## Cd4HgSe5 in I-4
Stillinger-Weber (force field) results
remark: without LO-TO splitting
highest zone-center phonon: 254 cm-1

## tetragonal Bi<sub>2</sub>Mg<sub>4</sub>O in I4/mmm, tetragonal
MACE-MPA-0 (machine-learned potential) results
remark: without LO-TO splitting
highest zone-center phonon: 384 cm-1